## Cs2CaCl4 (I4/mmm)
DFT (PBE) results
formation enthalpy: -2.2 eV/atom